With r2SCAN meta-GGA, we obtain for the (110) surface of Sc4TiN4 (I4/m) (ending in half a plane of Ti over ScN) a tensile surface stress τ averaged over in-plane directions of 0.3 N/m.
With r2SCAN+rVV10, we obtain for a (1 1 0)-oriented surface of orthorhombic P1 Te3 Y4 (Cmmm, no. 65) (outermost layer a half-occupied layer of Te, subsurface Y) a tensile surface stress τ averaged over in-plane directions of 1.0 N/m.
With r2SCAN meta-GGA, we obtain for a (1 1 0)-oriented surface of tetragonal N1 O1 Zr4 (I41md, no. 109) (outermost layer 2 Zr, subsurface ON) a tensile surface stress τ averaged over in-plane directions of 5.0 N/m.
Calculations on a (1 1 1)-oriented surface of B2 silver(I) fluoride (outermost layer a half-occupied layer of Ag, subsurface F) with r2SCAN meta-GGA yield a tensile surface stress τ averaged over in-plane directions of 0.2 N/m.